compound	symmetry	case	theory	remark	result	lab value
GaAlAsSb	No. 160	-	LAK	-	theoretical gap between the highest occupied and lowest unoccupied levels 0.124 eV	-
VNbCN	No. 160	Sb_V defect, 14.3% Sb-doped	DFT (PBE)	-	density of states within about 0.4 eV of the Fermi energy 0.470 states/eV per atom	-
α-Ta2C	P-3m1	Mo substituting for Ta, 1 in 18	DFT (PBEsol)	-	energy of substitution 0.74 eV	-
phoenicochroite (CrPb2O5)	-	neutral H_i defect, supercell of 32 atoms	DFT (r2SCAN)	doubtful	highest spin magnetic moment among all atomic sites 0.703 μ_B	-
Ga3PAsSb	No. 44	-	PBE0@PBE	-	theoretical max. energy gap near EF 1.622 eV; theoretical gap between the highest occupied and lowest unoccupied levels 1.622 eV	-
SiO2	P21	(100) surface, 13.0 Å film	r2SCAN+D3(BJ)	doubtful: it includes the strain energy of another functional's geometry	surface formation energy 1.96 J/m^2	SiO2 (phase not stated): mean surface energy = 0.2577 J/m² (powder, filler surface in air, sum of dispersion and polar components, gravimetric wetting measurement)
In6P4SbAs	No. 6	-	PET-OMat-S (machine-learned potential)	-	polycrystalline shear modulus in the Voigt-Reuss-Hill approximation 27.09 GPa; Young's modulus (Voigt–Reuss–Hill average) 68.95 GPa; highest phonon frequency at q = 0 for the cell used in the calculation 301.4 cm^-1; energy relative to the composition-weighted average of In3P2As and In3P2Sb in their Pm forms 4.069 meV per atom	-
GeS2	-	sheet	PBE+D3(BJ)	-	ionization potential (IP) 5.70 eV	-